When C$_2$Hf$_4$InSb [P$\bar{6}$m2, No. 187] is calculated with SevenNet-l3i5 (machine-learned potential) (remark: without LO-TO splitting), the top optical phonon is 502 cm⁻¹. When the Ti-Cu-Al compound Ti$_2$CuAl$_2$ [I4mm, No. 107] (+2% (001) biaxial strain, out-of-plane dimension fixed) is calculated with vdW-DF3-opt1, the density of states within about 0.2 eV of the Fermi level is 0.691 states/eV per atom. When ScInN2 [P3m1] (-3.6% uniaxial strain along [0001]) is calculated with WC, the mean electron mass is 0.18 electron masses. When C$_4$H$_{20}$Cl$_6$Ir$_2$O$_6$ [P$\bar{1}$, No. 2] ([100] axis strained by +3%, remaining dimensions unchanged) is calculated with r2SCAN+D3(BJ) (remark: doubtful), the mean electron mass is 4.25 electron masses.